fergusonite yttrium niobate (C2/c) by DFT (LDA) (remark: doubtful: it includes the strain energy of another functional's geometry) => ΔEf -3.53 eV atom⁻¹
LaAgO2 (R-3m), neutral O vacancy, 28-atom cell by DFT-PBE => max. displacement of host atoms 0.411 Å
SnGe2SeTe2 (P3m1) by PET-OMAD-S (machine-learned potential) (remark: without LO-TO splitting) => top zone-centre optical mode 176 cm^-1
InSbSe3, V(In)[0] center in a sheet, 35-atom host supercell by LAK (remark: doubtful) => work function φ 6.11 eV
SnSiGe2 (Cm) by DFT-PBEsol => average volume per atom 24.5 Å^3/atom
aluminum oxyfluoride (AlOF) (Pmmn), freestanding sheet, layer count 1 by PBE+D3(BJ) => energy of cleavage 0.29 J/m^2
KAgSb2S4 (100) surface (C2), 10.2 Å thick layer by DFT-PBEsol => surface formation energy 0.15 J/m^2
ScGaZnO4 (R3m), Pb(Sc) center, 1 of 4 replaced by DFT (LDA) (remark: doubtful: it includes the strain energy of another functional's geometry) => ΔE_sub 7.77 eV
Ge6SeTe5 (Cm), neutral Ge vacancy (site 2 of 6), 36-atom cell, from the pure elements by DFT-r2SCAN => defect formation enthalpy ΔHf 0.44 eV
C49-titanium disilicide (001) surface, 8.9 Å thick layer by PET-MAD-S 1.6 (machine-learned potential) => surface formation energy 1.88 J/m^2
In4NAs3 (11-20) surface (R3m), 10.2 Å thick layer by DFT-r2SCAN (remark: doubtful: it includes the strain energy of another functional's geometry) => surface formation energy 0.31 J/m^2
KMo3Te3 (P63/m) by DFT-PBEsol => theoretical occupied-unoccupied gap 0.000 eV
HfZrSiGeO8 (I-4) by MACE-MPA-0 (machine-learned potential) => elastic tensor component C44 72.29 GPa, highest zone-center phonon frequency of the computed cell 791.7 cm^-1, energy relative to the composition-weighted average of HfZrGe2O8 and HfZrSi2O8 in their I-4 forms 3.327 meV/atom, Poisson's ratio from the Hill-averaged bulk and shear moduli 0.317, aggregate compressional wave velocity VP 7.144 km s⁻¹, transverse sound velocity vt of the polycrystalline aggregate 3.701 km s⁻¹
Sn3SSe5 (R3), sheet, 2 layers by PBE+D3(BJ) (remark: doubtful) => electron affinity χ 5.31 eV
Mg3STe2 (11-20) surface (P3m1), 4.4 Å thick layer by DFT-r2SCAN => electron affinity χ 2.81 eV
layered LiCoO2 (R-3m), (11-20) surface, 5.7 Å film by DFT-PBE => mean nearest-neighbour distance 1.885 Å, vertical distance between the film's topmost and bottommost nuclei 4.135 Å, min. internuclear distance 1.857 Å
SnGeSeTe (Cm), (010) surface, 10.4 Å film by DFT-PBEsol => mean nearest-neighbour distance 2.688 Å, vertical distance between the film's topmost and bottommost nuclei 8.632 Å, min. internuclear distance 2.616 Å
Cu3Au-type PdAu3 (111) surface, 7.0 Å thick layer by PET-MAD-S 1.6 (machine-learned potential) => surface formation energy 1.08 J/m^2
TaMoN2 (10-10) surface (P-3m1), 5.0 Å thick layer by DFT-PBEsol (remark: doubtful) => DOS near EF (about ±0.2 eV) 0.340 states/eV per atom
Fe2CoAu (110) surface (Pmmm), 8.7 Å thick layer by DFT (LDA) (remark: doubtful: it includes the strain energy of another functional's geometry) => surface formation energy 2.08 J/m^2
CdHgZn3S5 (11-20) surface (R3m), 3.9 Å thick layer by DFT-r2SCAN => IP 6.19 eV
alpha-LiAlO2 (R-3m), neutral H interstitial, 28-atom cell by PBE+D3(BJ) => total magnetization of the cell 1 μ_B, largest atomic spin magnetic moment 0.446 μ_B
rock-salt AgCl (Fm-3m) by DFT-PBEsol => length of lattice vector a 5.449 Å, crystallographic density Dx 5.885 g/cm3, mean nearest-neighbour distance 2.724 Å, min. internuclear distance 2.724 Å; vs measured: a = 5.54 Å (sodium chloride structure, 298 K), density 5.5 g/cm³ (cerargyrite, NaCl type)
lithium orthotantalate (Li3TaO4) (Pmn2_1), V(Ta)[0] center, 32-atom host supercell by DFT-PBEsol => total magnetization of the cell 1 μ_B, largest atomic spin magnetic moment 0.324 μ_B
La3Si3Sb (P-6m2), neutral Si-on-Sb antisite, 28-atom cell, from the pure elements by DFT (LDA) => defect formation enthalpy ΔHf -0.05 eV
B31 nickel monosilicide (100) surface, 5.1 Å thick layer by DFT-PBEsol => work function φ 4.92 eV; vs measured: NiSi (Pnma): work function 4.82 eV
Mg2GeSiO6 (R3), Ge(Mg)[0] center (site 2 of 2), 40-atom host supercell by DFT (LDA) => mean outward relaxation of the nearest neighbours around the defect 0.115 Å, max. displacement of host atoms 0.133 Å
InGaAl2O6 (R3), Si substituting for Al (site 2 of 2), 1 in 8 by DFT-PBEsol => length of lattice vector a 5.050 Å, unit-cell parameter c 13.43 Å, average distance from the dopant site to its 6 nearest neighbors 1.837 Å, volume change per atom 0.663 %
Si3Ge5 (P-43m) by DFT (LDA) (remark: doubtful: it includes the strain energy of another functional's geometry) => ΔE_mix vs. Fd-3m Ge and Fd-3m Si 15.95 meV/atom
YSc2N3 (P4/mmm), V(Y)[0] center, 48-atom host supercell by DFT (LDA) => mean outward relaxation of the nearest neighbours around the defect 0.082 Å, max. displacement of host atoms 0.114 Å
zincblende gallium nitride (110) surface, 9.5 Å thick layer by HSE06@PBE => theoretical smallest direct gap 2.811 eV; vs measured: bulk GaN (cubic, F-43m): band gap 3.3 eV
Sb4Se3Te3 (P2/m), freestanding sheet, layer count 1 by r2SCAN+rVV10 => me* 0.13 m₀